First-principles data

- Ti2Ru (010) surface (Cmcm), 19.8 Å slab: DFT-r2SCAN density of states within about 0.2 eV of the Fermi energy 0.925 states/eV per atom
- RuCoNi2Al4 (P4/mmm), neutral Ni_Co, relative to the pure elements, supercell of 32 atoms: DFT-r2SCAN ΔE_f -0.1 eV